First-principles data

r²SCAN on HSE06 geometries gives a substitutional Cl impurity at the C site next to a substitutional vanadium impurity at the Si site in 4H-SiC (4H polytype, charge -1, spin 3/2, on the hexagonal site of C and the hexagonal site of Si, about Cs symmetry, nucleus: Si with 4 C at 1.84 to 1.91 Å, 2.78 Å from the atom with the most spin) (remark: the isotropic part lacks core polarization) a ²⁹Si isotropic hf coupling (A_xx + A_yy + A_zz)/3 of -10.4 MHz and an anisotropic ²⁹Si hyperfine constant b (A∥ = a + 2b) of 0.81 MHz.